Simulation summary

We ran PET-OMat-S (machine-learned potential) on a 2D sheet of HfTaSe4 (hafnium tantalum selenide) (biaxial in-plane strain ε = +3%) (remark: without LO-TO splitting) and found that its maximum zone-center phonon frequency (no LO-TO splitting) is 225 cm⁻¹.

We ran DFT (PBEsol) on Ti3MoSi3Ge in Pm (remark: doubtful: it relaxed to a cell whose proportions differ from the given one's by over 8%) and found that its volume per atom is 14.5 Å^3/atom.

We ran SevenNet-0 (machine-learned potential) on HfTi2VS8 (hafnium titanium vanadium sulfide) in Pmmm, orthorhombic and found that its volume per atom is 20.2 Å^3/atom.

We ran DFT (PBE) on LiCo3C (lithium cobalt carbide) in Pm-3m, cubic (in the ScCo3C lattice) and found that its DOS within ~0.2 eV of EF is 1.118 states/eV per atom, its degree of spin polarisation around EF is -76.55 % and its maximum site-projected spin moment is 0.757 Bohr magnetons.